Computed values

Calculations on an arsenic dopant on an oxygen site in beta-gallium oxide [C2/m, #12] (charge 0, spin 1/2, on the O site with 3 Ga at a mean 1.91 Å, about Cs symmetry, nucleus: Ga with 4 O at 1.84 to 1.87 Å, 3.02 Å from the atom with the most spin, mean of 2 alike) with DD-PBE0 on HSE06 geometries (remark: this charge is never the stable one; the isotropic part lacks core polarization) yield a ⁶⁹Ga isotropic hyperfine coupling of -29.8 MHz and a Ga-69 dipolar hyperfine constant A_dip (A∥ = A_iso + 2A_dip) of 1.77 MHz. With scalar-relativistic r2SCAN, we obtain for an isolated neutral Zn–Tl atom pair (lowest electronic state found, spin-unrestricted) an expectation value of S² at a separation of 0.8 Å of 0.76, an expectation value of S² at a separation of 0.9 Å of 0.76, an expectation value of S² at a separation of 1 Å of 0.76, an expectation value of S² at a separation of 1.1 Å of 3.76, an expectation value of S² at a separation of 1.2 Å of 3.76 and an expectation value of S² at a separation of 1.3 Å of 3.76.